Calculated properties

## Au₅CuMg₄ [P4/mmm, tetragonal], manganese dopant on a magnesium site (14-fold site), dopant: Mn, 25%
LDA+SOC results
density of states within about 0.4 eV of the Fermi level: 0.368 states/eV per atom
net spin moment of the cell: 4.043 μB
largest spin moment on one atom: 3.741 μB
largest orbital moment on one atom, in size: 0.021 μB

## Al₄C₆Hf₂Zr [R3m, rhombohedral]
HSE06 results
density of states within about 0.4 eV of the Fermi level: 0.094 states/eV per atom

## As₃Ba₂Pd₄Zn [P-4m2, tetragonal], neutral arsenic-on-palladium antisite defect (site 1 of 3), supercell of 30 atoms
HSE06 results
density of states within about 0.4 eV of the Fermi level: 0.349 states/eV per atom

## CoMo₅Ta₆ [Immm, orthorhombic]
mTASK results
density of states within about 0.4 eV of the Fermi level: 0.540 states/eV per atom

## Nb₄Si₅Ta₂ [C2/c, monoclinic], zirconium dopant on a tantalum site, 1 out of 8
HSE06 results
density of states within about 0.4 eV of the Fermi level: 0.389 states/eV per atom

## O₁₁Sr₄Ti₄ [Pmm2, orthorhombic]
HSE06 results
density of states within about 0.4 eV of the Fermi level: 0.150 states/eV per atom
spin polarisation near the Fermi level: 60.32 %
largest spin moment on one atom: 0.286 μB

## MoSe₈TaW₂ [P-6m2, hexagonal], neutral molybdenum-on-tungsten antisite defect, supercell of 36 atoms
r2SCAN-L results
density of states within about 0.4 eV of the Fermi level: 0.217 states/eV per atom

## Cu₃Zn [I4/mmm, tetragonal], silver dopant on a copper site (site 2 of 2), 1 out of 24
PBEsol results
density of states within about 0.4 eV of the Fermi level: 0.277 states/eV per atom